{"formula": "clean tungsten (110) surface", "case": "reaction HfCl4 → HfCl3* + Cl* at a full inhibitor layer of (tert-butyl)(dimethylamino)dimethylsilane (bound by SiMe2(tBu)(NMe2) → SiC8H20N* + ½ H2; 2.0 per nm²), less one molecule per cell,, lateral cell area: 1.48 nm²", "xc": "rev-vdW-DF2//r²SCAN+rVV10", "remark": "not checked against measurements", "ETS − E(separated reactants) [eV]": -2.55, "reaction barrier from the adsorbed state [eV]": 0.46, "ΔETS = ETS(with inhibitor) − ETS(without inhibitor), best site on each surface [eV]": 0.07, "ΔE_rxn (separated reactants → adsorbed products) [eV]": -2.63}
{"formula": "bare β-Mo2N(001)", "case": "MoO2Cl2 adsorbed, 1.44 nm² cell", "xc": "optB88-vdW//r²SCAN+rVV10", "remark": "not checked against measurements; its electronic state is in doubt; r2SCAN+rVV10's magnetism here may be an artefact; the slab has a lower form", "E_ads of the molecule (negative = bound) [eV]": -5.15}
{"formula": "clean p(2×2)-reconstructed Ge(100) surface with asymmetric dimers compared with amorphous SiO₂ bearing 4.1 OH groups per nm²", "case": "initial uptake of Si3H8 with no inhibitor, under 10 Pa of precursor", "xc": "transition-state theory on rev-vdW-DF2//r²SCAN+rVV10 (no better than guessing on published processes)", "remark": "this method missed its lab check on sticking probabilities; first steps on ideal surfaces, not a film's selectivity; one patch of a glass that a learned potential made; the limits are for a further step that takes 1 s or no time; the slab has a lower form; this approach missed its lab check on selectivity", "log10 relative uptake rate (bare Ge vs. SiO₂, 500 °C, lower limit)": 4.1, "log10 relative uptake rate (bare Ge vs. SiO₂, 600 °C, lower limit)": 2.9, "log₁₀ of the bare Ge to SiO₂ uptake-rate ratio at 500 °C (upper limit)": 6.5, "log₁₀ of the bare Ge to SiO₂ uptake-rate ratio at 600 °C (upper limit)": 5.8}
{"formula": "β-Si3N4(0001) with 6.0 OH and 6.0 NH per nm², carrying the product of Mo(cht)(CO)3 → Mo(cht)(CO)2* + CO", "case": "reaction Mo(cht)(CO)2* + H2 → MoH(CO)2(cht·H)*, 1.50 nm² supercell, gas pressure 10 Pa", "xc": "transition-state theory on HSE06-D3(BJ)//r²SCAN+rVV10", "remark": "not checked against measurements; an approximate top, which may be no true saddle; the precursor's own reaction is doubtful; the slab has a lower form; with estimated vibrations", "log10 of the first-order rate constant for reaction of the adsorbed species, in s⁻¹, at 250 °C": -2.8}
{"formula": "clean copper (111) surface", "case": "reaction C4H9S* + H2 → Et2S + H* at a full inhibitor layer of diethyl sulfide (bound by Et2S → C4H9S* + ½ H2; 2.7 per nm²), lateral cell area: 1.48 nm²", "xc": "RPBE//r²SCAN+rVV10", "remark": "r2SCAN+rVV10 missed its lab check on layers' densities and losses", "ETS − E(separated reactants) [eV]": 0.92, "largest barrier from a minimum on the path itself [eV]": 0.70, "ΔE_rxn (separated reactants → adsorbed products) [eV]": -0.79}
{"formula": "clean NiAl (110) facet", "case": "reaction [C4H9S]* + MoCl5 → Cl* + [C4H9S]MoCl4 at a full inhibitor layer of butanethiol (bound by BuSH → C4H9S* + ½ H2; 6.5 per nm²), less one molecule per cell,, 0.92 nm² supercell, gas pressure 10 Pa", "xc": "transition-state theory on optB88-vdW//r²SCAN+rVV10", "remark": "not checked against measurements; a lower path may exist; each molecule is taken to wait as the bound ion; from a constrained structure, not a true saddle; the reference layer relaxed to a lower form; the top may be a constrained point on the way into the layer; with estimated vibrations", "log10 of the probability of reaction per gas-surface collision at 400 °C": -8.5}
{"formula": "TiN(111), with a full layer of O in the places of the next N, and H on one O in three, carrying the product of O-H* + Ru(dmbd)(CO)3 → O-Ru(CO)3(dmbd·H)*", "case": "reaction Ru(CO)3(dmbd·H)* + H2 → RuH(CO)3(dmbd·H)* + H* (with that H on an atom that held the fragment), lateral cell area: 0.93 nm²", "xc": "RPBE//r²SCAN+rVV10", "remark": "not checked against measurements", "ETS − E(separated reactants) [eV]": -0.23, "ΔE_rxn (separated reactants → adsorbed products) [eV]": -0.68}
{"formula": "amorphous WO3 with 4.1 OH per nm² (a model of tungsten's native oxide), carrying the product of O-H* + Mo(NMe2)4 → O-Mo(NMe2)3* + HNMe2", "case": "H2 adsorbed, 1.46 nm² cell", "xc": "transition-state theory on r²SCAN+rVV10", "remark": "not checked against measurements; one patch of a glass that a learned potential made; the precursor's own reaction is doubtful", "log10 of the desorption prefactor of the molecularly adsorbed species in s⁻¹ at 250 °C": 12.6, "base-10 logarithm of the rate constant for desorption of the intact molecule in s⁻¹ at 150 °C": 12.6, "base-10 logarithm of the rate constant for desorption of the intact molecule in s⁻¹ at 250 °C": 12.6, "base-10 logarithm of the rate constant for desorption of the intact molecule in s⁻¹ at 350 °C": 12.6, "base-10 logarithm of the rate constant for desorption of the intact molecule in s⁻¹ at 450 °C": 12.6}
{"formula": "a-SiO₂ with a surface OH coverage of 4.1 per nm²", "case": "reaction [C8H18O3P]* + Mo(CO)6 → [C8H18O3P]Mo(CO)5* + CO at a full inhibitor layer of octylphosphonic acid (bound by OctPO3H2 + OH* → PC8H18O3* + H2O; 4.1 per nm²), lateral cell area: 1.45 nm²", "xc": "optB88-vdW//r²SCAN+rVV10", "remark": "not checked against measurements; a higher saddle may lie on the way; one patch of a glass that a learned potential made; the slab has a lower form", "ETS − E(separated reactants) [eV]": 2.61, "reaction barrier from the adsorbed state [eV]": 3.30}
{"formula": "amorphous InGaZnO4 with 6.9 OH per nm²", "case": "reaction Ru(tmm)(CO)3 → Ru(tmm)(CO)2* + CO (Ru(tmm)(CO)3 = tricarbonyl(trimethylenemethane)ruthenium) at a full inhibitor layer of aniline (bound by aniline + OH* → C6H6N* + H2O; 4.3 per nm²), less one molecule per cell,, 1.16 nm² cell", "xc": "optB88-vdW//r²SCAN+rVV10", "remark": "not checked against measurements; one patch of a glass that a learned potential made; the slab has a lower form", "ΔE_rxn (separated reactants → adsorbed products) [eV]": 1.87, "overall reaction energy, separated reactants to separated products [eV]": 1.26}
{"formula": "bare Co(0001)", "case": "reaction Hf(NMe2)4 → Hf(NMe2)3* + NMe2* (Hf(NMe2)4 = tetrakis(dimethylamido)hafnium) at a full inhibitor layer of butanal (bound by butanal → C4H7O* + ½ H2; 6.1 per nm²), less one molecule per cell,, 1.47 nm² cell", "xc": "rev-vdW-DF2//r²SCAN+rVV10", "remark": "not checked against measurements; a structure isn't fully relaxed; from a constrained structure, not a true saddle; the reference layer relaxed to a lower form", "ETS − E(separated reactants) [eV]": 3.39, "reaction barrier from the adsorbed state [eV]": 3.95}
{"formula": "clean ruthenium (101̄0) surface", "case": "MoO2Cl2 adsorbed on a full inhibitor layer of (dimethylamino)trimethylsilane (bound by SiMe3(NMe2) → SiC5H14N* + ½ H2; 2.2 per nm²), lateral cell area: 0.92 nm²", "xc": "r²SCAN+rVV10", "remark": "r2SCAN+rVV10's magnetism here may be an artefact", "shortest O–Ru distance between the molecule and the surface (O in the molecule, Ru in the surface) [Å]": 1.98, "shortest Mo–Ru distance between the molecule and the surface (Mo in the molecule, Ru in the surface) [Å]": 2.50, "Δz of the precursor's Mo from the undisturbed layer's top heavy atom, positive above it [Å]": -3.7, "net Bader charge on the adsorbed molecule [e]": -1.14}
{"formula": "amorphous Ta₂O₅ with 4.7 OH·nm⁻² following the surface reaction O-H* + Ru(cymene)(chd) → O-Ru(cymene)(chd·H)*", "case": "reaction Ru(cymene)(chd·H)* + H2 → Ru(chd·H)(H2)* + cymene (with the co-reactant's H-H bond parted), 1.27 nm² supercell, gas pressure 10 Pa", "xc": "transition-state theory on HSE06-D3(BJ)//r²SCAN+rVV10", "remark": "not checked against measurements; a lower path may exist; an approximate top, which may be no true saddle; an unconfirmed saddle; one patch of a glass that a learned potential made; the slab has a lower form; with estimated vibrations", "log10 of the first-order rate constant for reaction of the adsorbed species, in s⁻¹, at 250 °C": 0.3}
{"formula": "amorphous HfO2 with 6.7 OH per nm²", "case": "HfCl4 adsorbed on a full inhibitor layer of benzotriazole (bound by benzotriazole + OH* → C6H4N3* + H2O; 4.2 per nm²), less one molecule per cell,, 1.19 nm² cell, gas at 10 Pa", "xc": "transition-state theory on ωB97M-V//r²SCAN+rVV10", "remark": "not checked against measurements; it binds more strongly between the inhibitors; one patch of a glass that a learned potential made; rates may be too high at low temperature; with estimated vibrations", "base-10 logarithm of the equilibrium fractional coverage of the intact adsorbate at 250 °C, without reactions": -2.5}
{"formula": "bare Mo(110)", "case": "MoF6 adsorbed on a full inhibitor layer of aniline (bound by aniline → C6H6N* + ½ H2; 2.6 per nm²), 1.54 nm² cell", "xc": "r²SCAN+rVV10", "remark": "the adsorbed precursor is ionized, so this holds only at about one per cell", "closest F···H contact, F of the molecule to H of an inhibitor [Å]": 1.75, "Δz of the precursor's Mo from the undisturbed layer's top heavy atom, positive above it [Å]": 3.1, "net Bader charge on the adsorbed molecule [e]": -0.95}
{"formula": "disordered RuO₂ layer on Ru(0001), with 3.8 OH per nm² (a model of ruthenium's native oxide)", "case": "H2 adsorbed on a full inhibitor layer of bis(dimethylamino)dimethylsilane (bound by SiMe2(NMe2)2 + H* → SiC4H12N* + C2H7N; 1.9 per nm²), lateral cell area: 1.57 nm²", "xc": "transition-state theory on optB88-vdW//r²SCAN+rVV10", "remark": "r2SCAN+rVV10 missed its lab check on layers' densities and losses; its electronic state is in doubt; one patch of a glass that a learned potential made; the reference surface relaxed to a lower form", "base-10 logarithm of the rate constant for desorption of the intact molecule in s⁻¹ at 350 °C": 13.1, "base-10 logarithm of the rate constant for desorption of the intact molecule in s⁻¹ at 450 °C": 13.0}
{"formula": "amorphous Al₂O₃ with 7.2 × 10¹⁴ F atoms/cm²", "case": "MoCl5 adsorbed, 1.11 nm² supercell, gas pressure 10 Pa", "xc": "transition-state theory on r²SCAN+rVV10", "remark": "not checked against measurements; includes a rearrangement of the surface; one patch of a glass that a learned potential made; the adsorbed molecule has a nearly broken bond; the slab has a lower form", "base-10 logarithm of the equilibrium fractional coverage of the intact adsorbate at 250 °C, without reactions": -0.1}
{"formula": "Ge(100)-(2×1), with one H on each dimer atom", "case": "reaction Ge-H* + Si2H6 → Ge-SiH3* + SiH4, 1.28 nm² cell, gas at 10 Pa", "xc": "transition-state theory on optB88-vdW//r²SCAN+rVV10", "remark": "r2SCAN+rVV10 missed its lab check on sticking probabilities; other bonds change too; with estimated vibrations", "log10 of the net rate per site in s⁻¹ at 150 °C, ignoring competing reactions": -14.9, "log10 of the net rate per site in s⁻¹ at 250 °C, ignoring competing reactions": -11.7, "log10 of the net rate per site in s⁻¹ at 350 °C, ignoring competing reactions": -9.4, "log10 of the net rate per site in s⁻¹ at 450 °C, ignoring competing reactions": -7.8}
{"formula": "wurtzite-structure (B4) CoO(0001) with 5.7 bridging OH per nm², standing in for the native oxide of cobalt", "case": "reaction O-H* + HfCl4 → O-HfCl3* + HCl at a full inhibitor layer of butylphosphonic acid (bound by BuPO3H2 → PC4H10O3* + H*; 2.8 per nm²), lateral cell area: 1.40 nm²", "xc": "HSE06-D3(BJ)//r²SCAN+rVV10", "remark": "not checked against measurements; other bonds change too", "ΔE_rxn (separated reactants → adsorbed products) [eV]": -1.56, "overall reaction energy, separated reactants to separated products [eV]": -1.19}
{"formula": "bare Pnma-NiSi(010) (b < a, c)", "case": "reaction C4H9S* → C4H8 + SH* at a full inhibitor layer of butanethiol (bound by BuSH → C4H9S* + H*; 4.4 per nm²), lateral cell area: 1.13 nm²", "xc": "transition-state theory on optB88-vdW//r²SCAN+rVV10", "remark": "r2SCAN+rVV10 missed its lab check on layers' densities and losses; the slab has a lower form; with estimated vibrations", "Arrhenius activation energy of the forward reaction at 250 °C [eV]": 1.28, "log10 of the first-order rate constant of the forward reaction in s⁻¹ at 250 °C": 1.2, "common logarithm of the rate coefficient for the reverse process (per second) at 250 °C": 8.8, "Arrhenius activation energy of the gaseous product's desorption step, 250 °C [eV]": 0.66, "log10(k_des/s⁻¹) of the gaseous product at 250 °C": 10.8}
{"formula": "hexagonal-phase La₂O₃(0001) hydroxylated to 10.0 OH groups/nm²", "case": "reaction O-H* + Hf(NMe2)4 → O-Hf(NMe2)3* + HNMe2 (Hf(NMe2)4 = tetrakis(dimethylamido)hafnium) at a full inhibitor layer of aniline (bound by aniline + OH* → C6H6N* + H2O; 3.3 per nm²), 1.20 nm² supercell, gas pressure 10 Pa", "xc": "transition-state theory on HSE06-D3(BJ)//r²SCAN+rVV10", "remark": "not checked against measurements; a higher saddle may lie on the way; an unconfirmed saddle; the slab has a lower form; the surface has many forms, and lower ones may exist; with estimated vibrations", "log10 of the first-order rate constant for reaction of the adsorbed species, in s⁻¹, at 250 °C": -13.3}
{"formula": "amorphous MoO₃ with 4.1 OH/nm² (model of the native oxide on Mo)", "case": "MoO2Cl2 adsorbed on a full inhibitor layer of ethanol (bound by EtOH + OH* → C2H5O* + H2O; 3.4 per nm²), lateral cell area: 1.46 nm²", "xc": "ωB97M-V//r²SCAN+rVV10", "remark": "not checked against measurements; one patch of a glass that a learned potential made", "E_ads of the molecule (negative = bound) [eV]": -0.74}
{"formula": "bare Ta(110)", "case": "reaction MoCl5 → MoCl4* + Cl* at a full inhibitor layer of aniline (bound by aniline → C6H6N* + ½ H2; 2.4 per nm²), less one molecule per cell,, 1.23 nm² cell, gas at 10 Pa", "xc": "transition-state theory on rev-vdW-DF2//r²SCAN+rVV10", "remark": "not checked against measurements; its electronic state is in doubt; with estimated vibrations", "log10 of the first-order rate constant for reaction of the adsorbed species, in s⁻¹, at 400 °C": 10.3}
{"formula": "Cu2O(100) with 5.6 bridging OH per nm² (a model of copper's native oxide), carrying the product of O-H* + Ru(EtCp)(dmpd) → O-Ru(EtCp)* + Hdmpd", "case": "reaction Ru(EtCp)* + H2 → RuH(EtCp)* + H* (with that H on an atom that held the fragment), lateral cell area: 1.43 nm²", "xc": "HSE06-D3(BJ)//r²SCAN+rVV10", "remark": "not checked against measurements; the precursor's own reaction is doubtful", "ETS − E(separated reactants) [eV]": 0.74, "reaction energy from the separated reactants to the adsorbed products, with the surface annealed [eV]": -0.32}